Computed values

NiH [#225], element: H | r2SCAN, harmonic | root-mean-square displacement of H along one axis at 298 K by r2SCAN: 0.167 Å